DFT results

r²SCAN predicts that Ca10Cr6BO26 (space group No. 2) has a magnetic moment per atom of 0.16 μ_B/atom.

r²SCAN predicts that Au2RuO5 (space group No. 1) has a magnetic moment per atom of 0.00 μ_B/atom.